Simulation summary

surface step CHCHCHC* → CHCHC* + CH* on molybdenum/silicon-terminated tetragonal MoSi2(110) by harmonic transition-state theory on r²SCAN+rVV10//rev-vdW-DF2 (remark: the same calculation in rev-vdW-DF2 missed its lab check on barriers) -> log10 of the forward rate constant in s⁻¹ (200 °C) -1.2, log10 of the forward rate constant in s⁻¹ (300 °C) 1.4, log10 of the forward rate constant in s⁻¹ (400 °C) 3.2, log10 of the backward rate constant in s⁻¹ (300 °C, per site at unit coverages) -8.0
*CH2CCHC → *CH2C + *CHC on the Al-terminated (10-11) facet of Ni2Al3 by harmonic transition-state theory on r²SCAN+rVV10//rev-vdW-DF2 (remark: the same calculation in rev-vdW-DF2 missed its lab check on barriers) -> log10 of the forward rate constant in s⁻¹ (200 °C) -3.9, log10 of the forward rate constant in s⁻¹ (300 °C) -0.9, log10 of the forward rate constant in s⁻¹ (400 °C) 1.3, log10 of the backward rate constant in s⁻¹ (300 °C, per site at unit coverages) -1.0
*CH2CHCH2 + *O → *CH2CHCH + *OH on Ir(100) by harmonic transition-state theory on r²SCAN+rVV10//rev-vdW-DF2 (remark: the same calculation in rev-vdW-DF2 missed its lab check on barriers) -> log10 of the forward rate constant in s⁻¹ (200 °C, per site at unit coverages) 4.3, log10 of the forward rate constant in s⁻¹ (300 °C, per site at unit coverages) 5.7, log10 of the forward rate constant in s⁻¹ (400 °C, per site at unit coverages) 6.8, log10 of the backward rate constant in s⁻¹ (300 °C, per site at unit coverages) 0.6
reaction Al(N(CH3)2)2(iPr-amd)* → Al(N(CH3)2)(iPr-amd)* + N(CH3)2* on Al-terminated NiAl(100), iPr-amd: N,N'-diisopropylacetamidinate by harmonic transition-state theory on rev-vdW-DF2 (remark: this method missed its lab check on barriers) -> log10 of the forward rate constant in s⁻¹ (200 °C) 8.8, log10 of the forward rate constant in s⁻¹ (300 °C) 9.9, log10 of the forward rate constant in s⁻¹ (400 °C) 10.6, log10 of the backward rate constant in s⁻¹ (300 °C, per site at unit coverages) 3.6, log10 of the reaction probability per collision from the gas (300 °C) 0.0